Calculations on an inhibitor layer of CF3COOH (bound by CF3COOH → C2O2F3* + ½ H2) on bare TiN(100) (1.78 nm² cell) with rev-vdW-DF2//r2SCAN+rVV10 (remark: r2SCAN+rVV10 missed its lab check on layers' densities and losses) yield a saturation uptake per unit area, until sites run out or further molecules gain over 2.0 eV less than the first of 5.6 molecules per nm².
Calculations on an inhibitor layer of 1,2-ethanedithiol (bound by ethanedithiol → C2H5S2* + ½ H2) on bare Cu(111) surface (cell footprint 1.48 nm²) with rev-vdW-DF2//r2SCAN+rVV10 (remark: r2SCAN+rVV10 missed its lab check on layers' densities and losses) yield a saturation uptake per unit area, until sites run out or further molecules gain over 1.2 eV less than the first of 6.1 molecules per nm².
Calculations on an inhibitor layer of butyltrihydroxysilane (bound by Si(nBu)(OH)3 + NH2* → SiC4H11O3* + NH3) on a-Si$_3$N$_4$ with 4.3 NH$_2$/nm² and 4.3 NH/nm² (cell footprint 1.16 nm²) with rev-vdW-DF2//r2SCAN+rVV10 (remark: r2SCAN+rVV10 missed its lab check on layers' densities and losses; one patch of a glass that a learned potential made; the slab has a lower form) yield a saturation uptake per unit area, until sites run out or further molecules gain over 0.5 eV less than the first of 3.4 molecules per nm².
With r2SCAN+rVV10, we obtain for an inhibitor layer of acetylacetone (enol) (bound by Hacac + OH* → C5H7O2* + H2O) on a-Al$_2$O$_3$ with a surface OH coverage of 7.2 per nm² (cell footprint 1.11 nm²) (remark: this method missed its lab check on layers' densities and losses; one patch of a glass that a learned potential made; the slab has a lower form) a saturation uptake per unit area, until sites run out or further molecules gain over 0.8 eV less than the first of 3.6 molecules per nm².
Calculations on an inhibitor layer of hexamethyldisilazane (bound by SiMe3(NHSiMe3) → Si2C6H18N* + ½ H2) on bare Ru(0001) (1.57 nm² cell) with rev-vdW-DF2//r2SCAN+rVV10 (remark: r2SCAN+rVV10 missed its lab check on layers' densities and losses) yield a saturation uptake per unit area, until sites run out or further molecules gain over 0.9 eV less than the first of 2.5 molecules per nm².
Calculations on an inhibitor layer of iodoethane (bound by EtI → C2H4* + I* + ½ H2) on bare W(110) surface (cell footprint 1.48 nm²) with RPBE//r2SCAN+rVV10 (remark: r2SCAN+rVV10 missed its lab check on layers' densities and losses; the first product reacted further) yield a saturation uptake per unit area, until sites run out or further molecules gain over 1.7 eV less than the first of 2.7 molecules per nm².
Calculations on an inhibitor layer of CF3COOH (bound by CF3COOH + OH* → C2O2F3* + H2O) on a-SiO$_2$ with a surface OH coverage of 4.1 per nm² (cell footprint 1.45 nm²) with optB88-vdW//r2SCAN+rVV10 (remark: r2SCAN+rVV10 missed its lab check on layers' densities and losses; one patch of a glass that a learned potential made; the slab has a lower form) yield a saturation uptake per unit area, until sites run out or further molecules gain over 0.5 eV less than the first of 3.4 molecules per nm².
With rev-vdW-DF2//r2SCAN+rVV10, we obtain for an inhibitor layer of aniline (bound by aniline → aniline*) on fluorine-functionalized amorphous HfO$_2$ at a coverage of 6.7 F/nm² (cell footprint 1.19 nm²) (remark: r2SCAN+rVV10 missed its lab check on layers' densities and losses; one patch of a glass that a learned potential made; the slab has a lower form) a saturation uptake per unit area, until sites run out or further molecules gain over 0.5 eV less than the first of 3.3 molecules per nm².
Calculations on an inhibitor layer of ethanol (bound by EtOH + OH* → C2H5O* + H2O) on native copper oxide modeled as Cu$_2$O(100) with 5.6 bridging OH nm⁻² (cell footprint 1.43 nm²) with r2SCAN+rVV10 (remark: this method missed its lab check on layers' densities and losses) yield a saturation uptake per unit area, until sites run out or further molecules gain over 0.5 eV less than the first of 5.6 molecules per nm².
Calculations on an inhibitor layer of aniline (bound by aniline → C6H6N* + ½ H2) on bare Mo(110) surface (cell footprint 1.54 nm²) with r2SCAN+rVV10 (remark: this method missed its lab check on layers' densities and losses) yield a saturation uptake per unit area, until sites run out or further molecules gain over 2.0 eV less than the first of 2.6 molecules per nm².